Simulation summary

Formula & Symmetry & Method & ΔEf [eV/atom] \\
\hline
Cd₂LaPt & Cmcm, no. 63 & r2SCAN+rVV10 & -0.74 \\
Ba₆O₈Ru & I4/mmm, no. 139 & r2SCAN meta-GGA & -2.54 \\